DFT results

crystal, space group, method, result
LaY2Si4, Immm, r2SCAN, La 5d PDOS at EF (states/eV/La atom) 0.42; La 4f PDOS at EF (states/eV/La atom) 0.086; Y 4d PDOS at EF (states/eV/Y atom) 0.50; Si 3p PDOS at EF (states/eV/Si atom) 0.18
MgAu6Ge, I4/mmm, r2SCAN, real part of the dielectric function at 633 nm -12; imaginary part of the relative permittivity at 633 nm 16